Simulation summary

NaNbTe2 in P-6m2, #187
functional: PET-OMat-S (machine-learned potential)
elastic stiffness coefficient c44: 13.65 GPa
Voigt-Reuss-Hill Poisson ratio ν_VRH: 0.295
longitudinal wave velocity of the polycrystalline aggregate: 3.564 km s⁻¹
transverse acoustic velocity v_T in polycrystalline form: 1.922 km s⁻¹
Debye temperature from elastic constants: 215.1 K

V2Ga3 in C2/m, #12, lattice parameters set to V2Al3 values
functional: HSE06
computed energy band gap: 0.00 eV

SnZrS2Te2 in Cm, #8
functional: r2SCAN+D3(BJ)
remark: without LO-TO splitting
top zone-centre optical mode: 311 1/cm

Rb2NaNbSe4 in I-42m, #121
functional: PBEsol
lowest ω_opt(Γ) (< 0 if imaginary): 42.92 1/cm
average electronic part of the relative permittivity: 4.891
long-wavelength refractive index n_∞ averaged over polarisation directions: 2.212